First-principles data

With r2SCAN, we obtain for CuNi2AuIn2 [Cmmm] an enthalpy of formation of -0.04 eV per atom.